DFT results

compound & symmetry & functional & result \\
\hline
Ti6NiRh & I4/mmm & DFT-r2SCAN & interband part of Im ε(ω) at a photon energy of 3 eV 18; interband part of Im ε(ω) at a photon energy of 5 eV 7.6 \\
KTlAg2Br6 & R3 & r²SCAN+rVV10 shifted to the HSE06 gap & refractive index extrapolated to infinite wavelength 2.21; electronic dielectric constant 4.88; refractive index n (λ = 589 nm) 2.08; long-wavelength Δn 0.004; Δn at 589 nm 0.004; absorption threshold for vertical transitions at α = 1 μm⁻¹ 1.43 eV \\
MnPtF6 & R-3 & GW (G₀W₀@r²SCAN) & calculated energy gap 3.61 eV \\
Ca4N2Te & Cmcm & DFT-r2SCAN & B/G 1.73; longitudinal acoustic velocity 5.52 km/s; transverse sound velocity 3.15 km/s; average speed of sound 3.51 km/s; θ_Debye 377 K; minimum lattice contribution to the thermal conductivity 0.86 W/(m K) \\
PtCuZn3 & C2/c & DFT-r2SCAN & N(EF) with SOC 0.29 per eV per atom; atomization energy per atom with SOC 3.01 eV per atom \\
Li3PaSn2Se6 & C2/m & DFT-r2SCAN & splitting of the top two valence bands 1.03 eV \\
Ag3Zn4 & P6_3/m & DFT-r2SCAN & bare plasma frequency ωpl 7.16 eV; vF,rms 11.0 ×10⁵ m/s; λ × ρ0 11.1 ×10⁻¹⁶ Ω m²; lowest plasma frequency ωp 6.46 eV; maximum Drude plasma frequency 8.38 eV; resistivity scaling figure of merit ρλ for the best axis 8.46 ×10⁻¹⁶ Ω m² \\
Rb2CdO2 & Pbcn & DFT-r2SCAN & ⟨q_Bader⟩(Rb) 0.80 e; ⟨q_Bader⟩(Cd) 1.04 e; ⟨q_Bader⟩(O) -1.32 e \\
AgTeSe & R3m & r²SCAN+rVV10 & density of states at the Fermi energy 0.45 per eV per atom \\
Ra3U4O12 & C2/m & r²SCAN+U & occupation n_6d per U atom 1.6; DOS-weighted average of E − E_VBM over occupied U 6d states -4.98 eV; occupation n_5f per U atom 2.7; DOS-weighted average of E − E_VBM over occupied U 5f states -2.05 eV; occupation n_2p per O atom 4.8; DOS-weighted average of E − E_VBM over occupied O 2p states -4.05 eV \\
zirconium triiodide & P6_3/mcm & r²SCAN+rVV10 & C11 24.2 GPa; C12 6.1 GPa; C13 6.7 GPa; C33 67.2 GPa; C44 10.8 GPa \\
PaHBr2 & R3m & r²SCAN+rVV10 & reflectance at a wavelength of 450 nm 12 %; reflectance at a wavelength of 550 nm 8 %; reflectance at a wavelength of 633 nm 9 %; reflectance at a wavelength of 650 nm 9 % \\